Task: estimate the DFT-LDA result for parallel bilayer WSi$_{2}$N$_{4}$ sliding AbBcBbA BcCaCcB → AbBcBbA CaAbAaC (sites lettered from the bottom, anions in capitals) (anion sites in capitals, lowest plane first, at a biaxial strain of +2%) (remark: not checked against measurements).
Answer: C$_{11}$ (2D, monolayer) 512.2 N/m and C$_{12}$ (2D, monolayer) 132.6 N/m

Task: estimate the DFT-LDA result for a bilayer of PtSSe (Se-Pt-S from the bottom) on PtSSe (S-Pt-Se from the bottom) sliding from AbC AcB to AbC BaC stacking (anion positions in capital letters, lowest atomic plane first) (remark: not checked against measurements).
Answer: C$_{11}$ (2D, monolayer) 80.2 N/m and C$_{12}$ (2D, monolayer) 21.8 N/m

Q: What does DFT-LDA give for the bilayer of WSSe (S-W-Se from the bottom) over WSSe (Se-W-S from the bottom) along the sliding path from AbA BcB to AbA CaC (compressed along the stacking direction at 8 GPa, stacking written bottom first, anions in caps) (remark: not checked against measurements)?
A: The C$_{11}$ (2D, monolayer) is 145.8 N/m and the C$_{12}$ (2D, monolayer) is 27.4 N/m.

Task: estimate the DFT-LDA result for a bilayer of GaSe-type GaInSe2 (Se-Ga-In-Se from the bottom) on GaSe-type GaInSe2 (Se-In-Ga-Se from the bottom) sliding from AbbA BccB to AbbA CaaC stacking (anion positions in capital letters, lowest atomic plane first) (remark: not checked against measurements).
Answer: C$_{11}$ (2D, monolayer) 66.6 N/m and C$_{12}$ (2D, monolayer) 17.5 N/m